Computed values

CdMg$_{3}$Te$_{4}$ in P$\bar{4}$3m, substitutional Mn on the Mg site, chemically ordered alloy by r2SCAN+rVV10 => Bader charge of the Mn atom (defect charge +1) 0.99 e, Bader charge of the Mn atom (defect charge 0) 1.00 e
AlAs$_{8}$Ga$_{7}$ in F$\bar{4}$3m, substitutional Mn on the Ga site, alloy with ordered site occupancy, 4a crystallographic site with 4 adjacent arsenic atoms, 2.46 Å away on average by r2SCAN => Bader charge of the Mn atom (defect charge 0) 0.94 e, Bader charge of the Mn atom (defect charge -1) 0.94 e